DFT results

formula & space group & functional & result \\
\hline
AuW23N48 & P1 & r²SCAN & theoretical density 5.83 g/cm³; energy above the convex hull of competing phases 296 meV atom⁻¹; crystal binding energy relative to isolated atoms 5.94 eV/atom \\
La₆Fe₉Al₄As & I4/mcm, no. 140 & r²SCAN & theoretical density 6.22 g/cm³; energy above the convex hull of competing phases 53 meV atom⁻¹; crystal binding energy relative to isolated atoms 4.46 eV/atom; electronic density of states at the Fermi level N(EF) 0.80 per eV per atom \\
BaMn(CO₃)F₂ & P6₃/m, no. 176 & r²SCAN+U & theoretical density 4.67 g/cm³; energy above the convex hull of competing phases 7 meV atom⁻¹ \\
Ag8Cd3AuGe4Te12Se4 & Cm & r²SCAN+rVV10 & theoretical density 6.16 g/cm³; energy above the convex hull of competing phases 46 meV atom⁻¹; crystal binding energy relative to isolated atoms 2.96 eV/atom; electronic density of states at the Fermi level N(EF) 0.28 per eV per atom \\